Computed values

Compound & Space group & System & Theory & Remark & First (lowest) phonon-scattering resonance frequency, from phase shifts, whether sharp or broad [THz] \\
\hline
rhombohedral indium gallium zinc oxide & R3m & F substituting for O, ordered arrangement assumed, charge q = +1, O-site local environment: 1 × Ga, 3 × Zn & r2SCAN + T-matrix & not checked against measurements; the defect's scattering is probably a little low; a charged defect's resonance can depend on the cell's size; the real, disordered material conducts heat much less well & 2.3 \\
diamond cubic silicon & - & substitutional Mg, charge state -2 & HSE06 (partly with r2SCAN force constants) + T-matrix & not checked against measurements & 3.1 \\
4H-silicon carbide & P6$_{3}$mc & Al substituting for C, 4H polytype, Al on the hexagonal C site and relaxed off it, q = +3, 2 unpaired electrons, resembling an interstitial next to a vacancy & HSE06 (partly with r2SCAN force constants) + T-matrix & not checked against measurements; the defect's scattering is probably a little low; a charged defect's resonance can depend on the cell's size; leaves out scattering by the defect's spin or reorientation; from a small supercell, whose images affect the defect strongly & 5.0 \\